Computed values

RhCoIr2 (C2/m) by DFT (PBEsol) (remark: not the ground state) -> Ir-site bond length averaged over the 12 nearest neighbours 2.649 Å
IrAl3 (C2/m) by DFT (PBE) -> Ir-site bond length averaged over the 12 nearest neighbours 2.746 Å
IrAl₅ (C2/m, no. 12) by DFT (PBE) -> Ir-site bond length averaged over the 12 nearest neighbours 2.760 Å
RuIrCu₄Al₆ (P2/m, no. 10) by DFT (PBEsol) -> Ir-site bond length averaged over the 12 nearest neighbours 2.647 Å